Simulation summary

formula; symmetry; system; theory; remark; defect formation energy [eV]
V4SbSe8; I-4m2; neutral H at an interstitial site (H_i), 26-atom supercell, referenced to the pure elements; MACE-MPA-0 (machine-learned potential); -; 0.5
V4C3; Cmmm; neutral vacant C site (Va_C) (site 2 of 2), V-rich environment, 28 atoms per supercell; DFT-HSE06; doubtful: it includes the strain energy of another functional's geometry; -0.6
Ti2Nb2CN3; P4/mmm; neutral C on the N site (CN) (next to 2 Nb and 4 Ti), 32-atom supercell, referenced to the pure elements; DFT-r2SCAN; -; 1.2
MnPd3; P6_3/mmc; neutral He at an interstitial site (He_i), Pd-rich environment, 24 atoms per supercell; PET-OMat-S (machine-learned potential); -; 7.2
dicopper telluride; C2/m; neutral Te on the Cu site (TeCu) (11-fold site), Cu-rich environment, 24 atoms per supercell; r2SCAN+D3(BJ); -; 2.2
Zr2TiAl3; P6_3/mmc; neutral Zr on the Al site (ZrAl), 36-atom supercell, referenced to the pure elements; MACE-MPA-0 (machine-learned potential); -; 1.4
FeAlGe; I4mm; neutral Al on the Fe site (AlFe), 27-atom supercell, referenced to the pure elements; DFT-PBEsol; -; 2.9
YAuGa6; P4/mmm; neutral vacant Au site (VAu), 32-atom supercell, referenced to the pure elements; TM; doubtful: it includes the strain energy of another functional's geometry; 0.8
Ti2Sn2S5Se3; Cm; neutral vacant S site (VS) (site 3 of 4), 24-atom supercell, referenced to the pure elements; DFT-HSE06; doubtful: it includes the strain energy of another functional's geometry; 1.0
KNaTeBr6; P312; neutral vacant Br site (VBr), 27-atom supercell, referenced to the pure elements; PET-OMat-S (machine-learned potential); -; 1.5
MgVRuCo; F-43m; neutral Mg-on-Co antisite, 32-atom cell, from the pure elements; r2SCAN+rVV10; -; 1.4
Ta3WMo8; P1; neutral vacant Ta site (VTa) (site 1 of 3), 24-atom supercell, referenced to the pure elements; DFT-PBEsol; -; 4.3
CaY2AlO; P4/mmm; neutral O vacancy, 30-atom cell, from the pure elements; SevenNet-0 (machine-learned potential); -; 7.0
TaMo3Se7Te; P3m1; neutral Se on the Mo site (SeMo) (site 2 of 3), 36-atom supercell, referenced to the pure elements; PET-OMAD-S (machine-learned potential); doubtful: it includes the strain energy of another functional's geometry; 4.0
Mg2Cd4SeTe5; Pmm2; neutral vacant Mg site (VMg) (site 1 of 2), 24-atom supercell, referenced to the pure elements; r2SCAN+rVV10; -; 4.1
BaIrPtGa2; P4/nmm; neutral vacant Ga site (VGa) (5-fold site), 30-atom supercell, referenced to the pure elements; r2SCAN+SOC; doubtful: it includes the strain energy of another functional's geometry; 2.8